Calculated properties

| Crystal | System | Theory | Remark | ⁶⁷Zn quadrupole coupling C_Q (eQV_zz/h) [MHz] |
|---|---|---|---|---|
| a-InGaZnO₄ (cooling rate 270 K/ps) | Zn atom (bonded to 4 O at 1.91 to 2.03 Å), undefected host, quenched structure no. 7 | LAK on r2SCAN geometries | such values missed their lab check; a learned potential made the glass | 18.5 |